Simulation summary

crystal, space group, theory, remark, heat of formation [eV/atom]
ordered Sn2.5Ge0.5N4, Pm, PBE, doubtful: it includes the strain energy of another functional's geometry, 0.30